First-principles data

HSE06 ΔSCF on r²SCAN geometries run on 4H-CSi, H–Sc defect pair (H_i–Sc_Si), 4H polytype, charge -2, on the Si site with 4 C at 1.88 to 1.89 Å, atom: Sc with 1 H at 1.84 Å and 4 C at 2.12 to 2.16 Å, part of the defect (remark: such values missed their lab check, which had only other elements) finished: Sc 2p XPS chemical shift vs. Sc on the Si site (q = -1) = -0.65 eV